LDA run on magnesium-doped TiO2 in the rutile phase (1 Mg replacing Ti, 1 Mg interstitial, 16-f.u. cell), lowest-energy config. found, stress = 0, SG Cm, ideal rutile axes, a ≤ b (remark: not checked against measurements; the rutile cell can't hold a distortion that may lower it) finished: lattice constant a = 4.571 Å, lattice constant b = 4.667 Å, lattice constant c = 2.916 Å, volume per formula unit = 31.10 Å³, largest deviation of a cell angle from 90° = 0.9 degrees
HSE06-D3(BJ)//r2SCAN+rVV10 run on H-Si(111) surface, reaction AsH3(g) + H* → AsH2* + H2(g) (exchange with a surface group; the two bonds swap partners) at a surface Si atom, simulation cell of area 1.15 nm² (remark: not checked against measurements) finished: activation barrier (from the adsorbed state) = 1.98 eV, transition-state energy (relative to the separated reactants) = 1.76 eV, reverse barrier (from the adsorbed products) = 2.36 eV, overall barrier (largest rise from any state to a later one, desorption included) = 1.98 eV
RPBE on rescaled r2SCAN geometries run on tungsten disilicide (I4/mmm) finished: bulk density of states at the Fermi level = 0.0739 states/(eV atom)
transition-state theory on r2SCAN+rVV10 run on amorphous Al2O3 with 7.2 OH per nm², reaction Mo(CO)6 → Mo(CO)5* + CO at a full inhibitor layer of 1,2,4-triazole (bound by triazole + OH* → C2H2N3* + H2O; 2.7 per nm²), 1.11 nm² cell, gas at 10 Pa (remark: not checked against measurements; one patch of a glass that a learned potential made; the slab has a lower form; with estimated vibrations) finished: Arrhenius activation energy of the reaction from the adsorbed state (250 °C) = 1.52 eV, log10 of the prefactor of the reaction from the adsorbed state in s⁻¹ (250 °C) = 11.9, log10 of the rate constant of the reaction from the adsorbed state in s⁻¹ (250 °C) = -2.7, log10 of the reverse rate constant in s⁻¹ (250 °C) = 8.1, log10 of the reaction probability per collision (250 °C) = -12.6
r²SCAN run on grain boundary diffusion of Pd along the Σ5 (310)[001] symmetric tilt grain boundary in fcc Au (remark: this method missed its lab check; may depend on the cell's width) finished: activation energy in the easiest direction minus the bulk's = -0.44 eV, activation energy in the easiest direction minus the bulk's, plus the segregation energy = -0.39 eV
B2GP-PLYP-D3(BJ)//ωB97X-D3(BJ) run on gas-phase dissociative ionization e⁻ + BH2(OEt) → BH2 + OEt⁺ (rearranged) + 2 e⁻ (remark: not checked against measurements) finished: thermochemical threshold energy at 0 K = 12.24 eV
DLPNO-CCSD(T)/CBS//B3LYP-D4 plus ωB97M-V/SMD solvation run on the aqueous cleavage of the Si-Si bond of Si(OH)3-SiH3 (a cluster model of silicon) by water, no further explicit waters, etchant at 1 mol/L, direct path with no adduct (remark: this method missed its lab check) finished: Gibbs energy of the reactant complex relative to the separated reactants (25 °C) = 8.6 kJ/mol, Gibbs energy of the transition state relative to the separated reactants (Si-O forms, Si-Si breaks and H transfer, 25 °C) = 159.5 kJ/mol, Gibbs energy of the product complex relative to the separated reactants (25 °C) = -97.0 kJ/mol
r2SCAN-D4/SMD//B3LYP-D4 run on the aqueous cleavage of the Si-N bond of Si(NH2)3-NH2 (a cluster model of silicon nitride) by HF with acetic acid, 3 further explicit waters, etchant at 1 mol/L, its parts already together, an alternative to the lowest path found, associative path (remark: this method missed its lab check; ωB97M-V's Si-N barriers are far below those from measured etch rates) finished: Gibbs energy barrier at 25 °C (largest rise from the reactants or any minimum reached first) = 38.9 kJ/mol
r²SCAN run on polar orthorhombic (Pca21) HfO2 with Ni on 3.12% of the cation sites and compensating vacancies on 1.56% of the O sites, mechanically free, single SQS configuration Hf31NiO63, uniform polarization flip, spacer layers turn polar and polar layers turn into spacers (remark: not checked against measurements) finished: energy of the reversed state relative to the start, with the dopants left in place = 20.1 meV per formula unit, spontaneous polarization (half the charge switched along c) = 48.4 μC/cm²
r2SCAN+rVV10 run on zinc-blende gallium antimonide (F-43m), Na dopant on a Ga site finished: distance from the Na atom to its nearest neighbour, Ga (charge -2) = 2.87 Å, displacement of the Na atom from the lattice site (charge -2) = 2.35 Å
ωB97M-V/SMD//B3LYP-D4 with no outer waters run on aqueous species In(C2H3N3)(OH)(H2O)4²⁺, octahedral, singlet, ligand bound by 1 ring N, protonated at ring N; ligand, in any protonation state: 1,2,3-triazole finished: HOMO energy = -10.559 eV, LUMO energy (may be a diffuse state) = 0.041 eV, continuum solvation energy = -883.1 kJ/mol, dipole moment (about the center of mass) = 7.91 D
LAK on r2SCAN geometries run on amorphous In-Ga-Zn-O (In:Ga:Zn = 4:1:1), Zn atom (bonded to 4 O at 1.92 to 2.15 Å), melt-quench model no. 2, without defects (remark: such values missed their lab check; a learned potential made the glass; the sign means little, as η is near 1) finished: quadrupole coupling C_Q of ⁶⁷Zn = -16.0 MHz